* isolated neutral N–Re diatomic system, lowest electronic state found, relative to the separate atoms: scalar-relativistic Hartree-Fock (remark: not checked against measurements) interatomic potential at 0.5 Å 786.3 eV, interatomic potential at 0.6 Å 434.5 eV, interatomic potential at 0.7 Å 245.6 eV
* isolated neutral Sr–Tl diatomic system, lowest electronic state found, relative to the separate atoms: scalar-relativistic Hartree-Fock (remark: not checked against measurements) interatomic potential at 0.8 Å 709.2 eV, interatomic potential at 0.9 Å 438.9 eV, interatomic potential at 1 Å 278.8 eV
* isolated neutral N–Y diatomic system, lowest electronic state found, relative to the separate atoms: scalar-relativistic PBE0 (remark: not checked against measurements) interatomic potential at 0.45 Å 792.4 eV, interatomic potential at 0.5 Å 589.3 eV, interatomic potential at 0.6 Å 343.1 eV, interatomic potential at 0.7 Å 202.7 eV, interatomic potential at 0.8 Å 118.0 eV, interatomic potential at 0.9 Å 67.33 eV
* isolated neutral Ne–S diatomic system, lowest electronic state found, relative to the separate atoms: scalar-relativistic r2SCAN (remark: not checked against measurements) interatomic potential at 0.8 Å 87.24 eV, interatomic potential at 0.9 Å 52.28 eV, interatomic potential at 1 Å 32.27 eV, interatomic potential at 1.1 Å 20.49 eV, interatomic potential at 1.2 Å 13.40 eV, interatomic potential at 1.3 Å 9.036 eV
* an isolated pair of neutral Pd and Hg atoms, lowest electronic state found, relative to the separate atoms: scalar-relativistic ωB97M-V (remark: not checked against measurements) interatomic potential at 1.5 Å 36.07 eV, interatomic potential at 1.6 Å 23.27 eV, interatomic potential at 1.8 Å 9.063 eV, interatomic potential at 2 Å 2.959 eV, interatomic potential at 2.2 Å 0.498 eV, interatomic potential at 2.4 Å -0.374 eV
* isolated neutral C–Ni diatomic system, lowest electronic state found, relative to the separate atoms: scalar-relativistic Hartree-Fock (remark: not checked against measurements) interatomic potential at 0.1 Å 11830.6 eV, interatomic potential at 0.125 Å 8224.7 eV, interatomic potential at 0.15 Å 5968.2 eV, interatomic potential at 0.2 Å 3391.1 eV, interatomic potential at 0.25 Å 2081.7 eV, interatomic potential at 0.3 Å 1365.8 eV
* an isolated pair of neutral P and Kr atoms, lowest electronic state found, relative to the separate atoms: scalar-relativistic LDA (remark: not checked against measurements) interatomic potential at 0.5 Å 1097.4 eV, interatomic potential at 0.6 Å 615.8 eV, interatomic potential at 0.7 Å 371.2 eV, interatomic potential at 0.8 Å 240.3 eV, interatomic potential at 0.9 Å 162.4 eV, interatomic potential at 1 Å 110.5 eV
* isolated neutral Mg–Sn diatomic system, lowest electronic state found, relative to the separate atoms: scalar-relativistic CCSD(T) (remark: not checked against measurements) interatomic potential at 0.5 Å 1145.3 eV, interatomic potential at 0.6 Å 660.1 eV, interatomic potential at 0.7 Å 409.7 eV, interatomic potential at 0.9 Å 165.9 eV, interatomic potential at 1 Å 104.9 eV, interatomic potential at 1.1 Å 67.89 eV
* an isolated pair of neutral Sr and Lu atoms, lowest electronic state found, relative to the separate atoms: scalar-relativistic CCSD(T) (remark: not checked against measurements) interatomic potential at 0.45 Å 4422.5 eV, interatomic potential at 0.6 Å 1654.9 eV, interatomic potential at 0.7 Å 930.1 eV, interatomic potential at 0.8 Å 558.7 eV, interatomic potential at 0.9 Å 348.0 eV, interatomic potential at 1 Å 221.7 eV
* an isolated pair of neutral Kr and Sb atoms, lowest electronic state found, relative to the separate atoms: scalar-relativistic Hartree-Fock (remark: not checked against measurements) interatomic potential at 0.7 Å 937.9 eV, interatomic potential at 0.8 Å 574.0 eV, interatomic potential at 0.9 Å 357.8 eV, interatomic potential at 1 Å 232.0 eV, interatomic potential at 1.1 Å 156.2 eV, interatomic potential at 1.2 Å 108.0 eV
* an isolated pair of neutral Cs and Tl atoms, lowest electronic state found, relative to the separate atoms: scalar-relativistic PBE0 (remark: not checked against measurements; lacks spin-orbit coupling, which matters here) interatomic potential at 1.2 Å 163.4 eV, interatomic potential at 1.3 Å 110.2 eV, interatomic potential at 1.4 Å 75.63 eV, interatomic potential at 1.5 Å 52.64 eV, interatomic potential at 1.6 Å 37.03 eV, interatomic potential at 1.8 Å 18.69 eV
* isolated neutral Cl–Ti diatomic system, lowest electronic state found, relative to the separate atoms: scalar-relativistic Hartree-Fock (remark: not checked against measurements) interatomic potential at 0.5 Å 828.2 eV, interatomic potential at 0.6 Å 499.3 eV, interatomic potential at 0.7 Å 317.1 eV, interatomic potential at 0.8 Å 196.1 eV, interatomic potential at 0.9 Å 121.4 eV, interatomic potential at 1 Å 78.73 eV
* isolated neutral P–La diatomic system, lowest electronic state found, relative to the separate atoms: scalar-relativistic ωB97M-V (remark: not checked against measurements) interatomic potential at 0.6 Å 866.0 eV, interatomic potential at 0.7 Å 519.4 eV, interatomic potential at 0.8 Å 331.2 eV, interatomic potential at 0.9 Å 224.8 eV, interatomic potential at 1 Å 154.9 eV, interatomic potential at 1.1 Å 105.5 eV
* isolated neutral N–Cl diatomic system, lowest electronic state found, relative to the separate atoms: scalar-relativistic PBE0 (remark: not checked against measurements) interatomic potential at 0.35 Å 819.9 eV, interatomic potential at 0.4 Å 585.4 eV, interatomic potential at 0.45 Å 432.7 eV, interatomic potential at 0.5 Å 330.1 eV, interatomic potential at 0.6 Å 204.8 eV, interatomic potential at 0.7 Å 121.9 eV
* an isolated pair of neutral Na and Mg atoms, lowest electronic state found, relative to the separate atoms: scalar-relativistic LDA (remark: not checked against measurements) interatomic potential at 0.35 Å 901.3 eV, interatomic potential at 0.4 Å 640.7 eV, interatomic potential at 0.45 Å 471.4 eV, interatomic potential at 0.5 Å 359.1 eV, interatomic potential at 0.6 Å 231.1 eV, interatomic potential at 0.7 Å 152.9 eV
* isolated neutral Mo–Rh diatomic system, lowest electronic state found, relative to the separate atoms: scalar-relativistic ωB97M-V (remark: not checked against measurements) interatomic potential at 1.3 Å 38.25 eV, interatomic potential at 1.4 Å 21.43 eV, interatomic potential at 1.5 Å 11.27 eV, interatomic potential at 1.6 Å 5.294 eV, interatomic potential at 1.8 Å -0.003 eV, interatomic potential at 2 Å -1.559 eV